At the r²SCAN+rVV10 level, Ca(OH)2·2H2O (Cm) shows a calculated density of 2.08 g cm⁻³, an E_hull (compound itself excluded from the hull) of 39 meV per atom and an E_coh of 3.99 eV per atom. According to GGA-PBE, Ba4Mo3O13 (I-43m) has a net magnetization of 0.00 μB per atom. According to r²SCAN+rVV10, KPdF4 (C2/c) has a maximum local magnetic moment of 0.54 μ_B, a saturation magnetic polarisation Js of 0.00 T and a FM stabilisation energy against the most favourable competing order of -32 meV per magnetic atom. According to r²SCAN+rVV10 with independent particles and HSE06's gap, at long wavelengths, TlCaI3 (Cmcm) (gap: HSE06, wavelength: 589, thickness: 500) has an independent-particle refractive index in the long-wavelength limit of 2.14 and an independent-particle birefringence Δn in the long-wavelength limit of 0.023. According to r²SCAN+rVV10, Rb2KNaS4 (C2) has a volume of 29.9 A^3/atom. According to GGA-PBE, Co2U5Ge2N8 (I4/mmm) has a maximum local magnetic moment of 0.68 μ_B, a saturation magnetic polarisation Js of 0.14 T, an abs(P(EF)) of 60 % and a FM stabilisation energy against the most favourable competing order of 15 meV per magnetic atom. According to r²SCAN+rVV10 with independent particles and HSE06's gap, at 589 nm, InSn2I4Cl (Fmm2) (gap: HSE06, wavelength: 589, thickness: 500) has an index of refraction at λ = 589 nm (if hν is below the direct bandgap) of 3.03 and a birefringence Δn at 589 nm for a photon energy below the direct gap of 0.316. According to r²SCAN+U, RbCoO2 (C2) has a volume of 16.4 A^3/atom.